Task: estimate the GGA-PBEsol result for tetragonal Sr2MnFeO6 in P4/mmm, no. 123.
Answer: mass per unit volume 5.791 g cm⁻³, mean nearest-neighbor separation 2.053 Å, a 5.381 Å, length of lattice vector c 3.783 Å and average Sr-site bond length (12 nearest neighbors) 2.685 Å

Q: What does GGA-PBEsol give for monoclinic Cs4Cr2S5 in Cm, no. 8?
A: The mass per unit volume is 3.109 g cm⁻³, the mean nearest-neighbor separation is 2.629 Å, the a is 11.73 Å, the unit-cell edge length b is 7.882 Å, the length of lattice vector c is 9.573 Å and the angle β between the conventional lattice vectors a and c is 106.3 degrees.

Q: What does GGA-PBEsol give for tetragonal MgCo4O5 in I-4, no. 82?
A: The mass per unit volume is 5.162 g cm⁻³, the mean nearest-neighbor separation is 1.911 Å, the a is 6.989 Å, the length of lattice vector c is 4.479 Å and the average Co-site bond length (4 nearest neighbors) is 1.943 Å.

Task: estimate the GGA-PBE result for hcp nickel in P6_3/mmc, no. 194.
Answer: mass per unit volume 8.943 g cm⁻³, mean nearest-neighbor separation 2.481 Å, a 2.481 Å, length of lattice vector c 4.089 Å and shortest interatomic distance involving Ni 2.481 Å
In experiments on Ni (P63/mmc), a = 2.49 Å (α, hcp). In experiments on Ni (α), the density is 8.9 g/cm³ (293 K).

Q: What does PBE+D3(BJ) give for hexagonal SnC3 in P-6m2, no. 187?
A: The mass per unit volume is 4.125 g cm⁻³, the mean nearest-neighbor separation is 1.870 Å, the a is 3.239 Å, the length of lattice vector c is 6.855 Å and the average Sn-site bond length (3 nearest neighbors) is 1.870 Å.

Q: What does PBE+D3(BJ) give for SnCuO2 in P4mm?
A: The mass per unit volume is 5.870 g cm⁻³, the mean nearest-neighbor separation is 2.031 Å, the a is 3.850 Å and the average Cu-site bond length (4 nearest neighbors) is 1.955 Å.

Task: estimate the GGA-PBE result for monoclinic In2Ag3Ge2 in C2/m, no. 12.
Answer: mass per unit volume 8.107 g cm⁻³, mean nearest-neighbor separation 2.877 Å, a 5.356 Å, unit-cell edge length b 3.280 Å, length of lattice vector c 16.39 Å and angle β between the conventional lattice vectors a and c 96.29 degrees

Task: estimate the GGA-PBEsol result for Sr6CN2Se in P4/mmm.
Answer: mass per unit volume 4.315 g cm⁻³, mean nearest-neighbor separation 2.686 Å, a 4.971 Å, length of lattice vector c 10.04 Å and average Se-site bond length (12 nearest neighbors) 3.663 Å

Q: What does GGA-PBEsol give for Sr2ZrHfO6 in Pmm2?
A: The mass per unit volume is 6.427 g cm⁻³, the mean nearest-neighbor separation is 2.166 Å, the a is 4.105 Å, the unit-cell edge length b is 8.215 Å, the length of lattice vector c is 4.144 Å and the average Hf-site bond length (5 nearest neighbors) is 2.044 Å.

Task: estimate the GGA-PBE result for In4PAs2Sb in Pm.
Answer: mass per unit volume 5.202 g cm⁻³ and mean nearest-neighbor separation 2.662 Å

Task: estimate the r²SCAN result for rhombohedral Al8C5 in R-3m, no. 166.
Answer: mass per unit volume 2.950 g cm⁻³, mean nearest-neighbor separation 2.034 Å, a 6.098 Å, length of lattice vector c 14.46 Å and mean distance between the Al site and its first-shell neighbors 2.069 Å

Q: What does GGA-PBE give for cubic Cd3In in Pm-3m, no. 221?
A: The mass per unit volume is 7.836 g cm⁻³, the mean nearest-neighbor separation is 3.235 Å, the a is 4.576 Å and the average Cd-site bond length (12 nearest neighbors) is 3.235 Å.